With AM05, we obtain for orthorhombic Bi2FeO6Ru (space group Pmm2, No. 25) (remark: doubtful) a net spin moment of 0.33 μB per atom.
Calculations on rhombohedral Ge3N8Zr3 (space group R3, No. 146) with PBE0@PBE yield a calculated band gap of 4.11 eV.